First-principles data

When N on O's site in amorphous In-Ga-Zn oxide (In:Ga:Zn = 2:1:1) is calculated with hybrid DFT (HSE06) (remark: a learned potential made the glass; not checked against measurements, and a related check on crystals missed; a single hole may be bound too weakly), the standard deviation over sites of the effective correlation energy U is 0.62 eV. When oxygen interstitial (O_i) in a-In-Ga-Zn-O with In:Ga:Zn = 3:1:1 is calculated with HSE06 (relaxed in HSE06) (remark: a learned potential made the glass; not checked against measurements, and a related check on crystals missed), the standard deviation over sites of the effective correlation energy U is 0.39 eV. We ran hybrid DFT (HSE06) on N_O in amorphous In-Ga-Zn-O (In:Ga:Zn = 2:1:2) (remark: a learned potential made the glass; not checked against measurements, and a related check on crystals missed; a single hole may be bound too weakly) and found that its standard deviation over sites of the effective correlation energy U is 0.51 eV. When the N_O defect in amorphous InGaZnO4 is calculated with DFT (r2SCAN) (remark: a learned potential made the glass; not checked against measurements, and a related check on crystals missed; a single hole may be bound too weakly), the standard deviation over sites of the effective correlation energy U is 0.48 eV. When O-site N in amorphous In-Zn mixed oxide ([In]:[Zn] = 1:1) is calculated with DFT (r2SCAN) (remark: a learned potential made the glass; not checked against measurements, and a related check on crystals missed; a single hole may be bound too weakly), the standard deviation over sites of the effective correlation energy U is 0.45 eV. We ran DFT (r2SCAN) on N_O in amorphous In-Ga-Zn-O (In:Ga:Zn = 4:2:3) (remark: a learned potential made the glass; not checked against measurements, and a related check on crystals missed; a single hole may be bound too weakly) and found that its standard deviation over sites of the effective correlation energy U is 0.42 eV. We ran hybrid DFT (HSE06) on N_O in amorphous In-Ga-Zn-O (In:Ga:Zn = 1:1:4) (remark: a learned potential made the glass; not checked against measurements, and a related check on crystals missed; a single hole may be bound too weakly) and found that its standard deviation over sites of the effective correlation energy U is 0.61 eV. We ran HISS on N on O's site in amorphous In2O3 (remark: a learned potential made the glass; not checked against measurements, and a related check on crystals missed; a single hole may be bound too weakly) and found that its standard deviation over sites of the effective correlation energy U is 0.80 eV.